compound; space group; case; functional; remark; result
Sn4PtTe10; P-3m1; -; DFT-LDA; -; density of states N(E) averaged over approximately EF ± 0.4 eV 0.564 states/eV per atom
Ru5Pt; Pmmn, No. 59; -0.75% isotropic strain within the (001) plane; r2SCAN meta-GGA; -; "density of states N(E) averaged over approximately EF ± 0.4 eV 0.905 states/eV per atom; strain energy Es 3.372 meV atom⁻¹; average in-plane stress (σxx + σyy)/2 (tensile > 0) -5.080 GPa"
FeO; I-4m2; at 6 GPa; DFT-LDA; -; density of states N(E) averaged over approximately EF ± 0.4 eV 0.883 states/eV per atom
ordered LaPd2Ga1.5Al1.5; P6/mmm, No. 191; +2% isotropic strain within the (10-10) plane; r2SCAN meta-GGA; -; density of states N(E) averaged over approximately EF ± 0.4 eV 0.404 states/eV per atom
CdNi2O4; Fd-3m; +0.75% biaxial strain in the (110) plane; DFT (PBEsol); -; "density of states N(E) averaged over approximately EF ± 0.4 eV 0.544 states/eV per atom; near-EF spin polarization 69.07 %; highest spin moment of any atom 0.741 Bohr magnetons; strain energy Es 0.627 meV atom⁻¹; average in-plane stress (σxx + σyy)/2 (tensile > 0) 1.461 GPa"
Hf4Zr2C3N3; Cm, No. 8; -; RPBE; -; density of states N(E) averaged over approximately EF ± 0.4 eV 0.229 states/eV per atom
MnP-type NiSi; Pnma; -; DFT-LDA; -; density of states N(E) averaged over approximately EF ± 0.4 eV 0.266 states/eV per atom
MnFe2Pt3Ni6; Pmm2; +2.4% biaxial strain in the (100) plane; AM05; -; "density of states N(E) averaged over approximately EF ± 0.4 eV 0.864 states/eV per atom; near-EF spin polarization -35.45 %; highest spin moment of any atom 3.431 Bohr magnetons"
Li2Cd5; P4/mbm; -; r2SCAN meta-GGA; doubtful; density of states N(E) averaged over approximately EF ± 0.4 eV 0.302 states/eV per atom
MoFe2Al; I4/mmm, No. 139; -4.5% biaxial (001) strain at constant perpendicular cell length; DFT (PBE); -; "density of states N(E) averaged over approximately EF ± 0.4 eV 0.756 states/eV per atom; highest spin moment of any atom 0.740 Bohr magnetons; strain energy Es 81.53 meV atom⁻¹; average in-plane stress (σxx + σyy)/2 (tensile > 0) -24.41 GPa"
Cs3PtO2; P42/mnm, No. 136; -; LAK; doubtful; density of states N(E) averaged over approximately EF ± 0.4 eV 0.740 states/eV per atom
ordered Ta0.5Nb0.5WS2Se2; P-6m2, No. 187; -; WC; -; density of states N(E) averaged over approximately EF ± 0.4 eV 0.394 states/eV per atom
W3SnS6Se2; Pm; -; GFN1-xTB (tight binding); -; density of states N(E) averaged over approximately EF ± 0.4 eV 0.175 states/eV per atom
Ta2Nb3TiC6; Pm, No. 6; -; r²SCAN+rVV10; -; density of states N(E) averaged over approximately EF ± 0.4 eV 0.325 states/eV per atom
SnPbSi; P3m1, No. 156; lattice parameters set to SnGeSi values; DFT (PBEsol); -; density of states N(E) averaged over approximately EF ± 0.4 eV 0.164 states/eV per atom
AlB3As4; Imm2, No. 44; -; rev-vdW-DF2; -; density of states N(E) averaged over approximately EF ± 0.4 eV 0.163 states/eV per atom